Simulation summary

Ag3AsS4 (space group #31) / DFT-HSE06 / theoretical band gap Eg 1.65 eV
HfTiSi2O8 (space group #71), (010)-oriented surface, 9.4 Å thick / HISS / theoretical band gap Eg 3.27 eV
MgZrSe2 (space group #194) / r²SCAN+D3(BJ)+SOC / theoretical band gap Eg 0.48 eV
ScZr3Cu4 (space group #123), (110)-oriented surface, 11.3 Å thick / DFT-HSE06 / theoretical band gap Eg 0.00 eV
W2Sn2TeS7 (space group #1) / DFT-HSE06 / theoretical band gap Eg 0.00 eV
La2Ir2Al2Ga (space group #12) / DFT-HSE06 / theoretical band gap Eg 0.00 eV
FeRh2Ge, slab cut parallel to the (100) plane, ca. 8 Å thick, in the ordered crystal's own setting, outermost Fe sites occupied by Mn / DFT-HSE06 / theoretical band gap Eg 0.00 eV
Au5Ag, slab cut parallel to the (10-10) plane, film thickness ca. 9 Å, Miller–Bravais indices {11-20} in the hexagonal parent, Mg substitution at the outermost Au positions / DFT-PBEsol / theoretical band gap Eg 0.00 eV
CuSbTe (space group #62), (100)-oriented surface, 12.8 Å thick / DFT-PBEsol (remark: doubtful: the gap is so narrow that the bands may be crossed or inverted) / theoretical band gap Eg 0.10 eV
B4PAsSb2 (space group R3m), (11-20) surface, 8.7 Å film / DFT-HSE06 / theoretical band gap Eg 0.90 eV
Hf4CuP (space group #124), (101)-oriented surface, 8.1 Å thick / DFT-HSE06 / theoretical band gap Eg 0.00 eV
HfZrMoZn (space group P4mm), (110) surface, 4.8 Å film / r²SCAN-L / theoretical band gap Eg 0.00 eV